An O atom (bonded to C and Si; one of 2 alike) of intact adsorbed Si(OEt)4 on clean m-HfO2(001) (adsorbate coverage of 0.95 per nm²) was studied in HSE06 ΔSCF on r²SCAN+rVV10 geometries (remark: its lab check passed, but had no case like this; the surface is metastable, as it has a lower form; partly dissociated, with a bond stretched by over 18%; at best metastable, as a reacted form is lower), where its O 1s binding energy (referenced to the vacuum level of the adsorbate-free surface, calibrated to one measured line) equals 537.64 eV and its ΔEB(O 1s) relative to the substrate line equals 1.59 eV.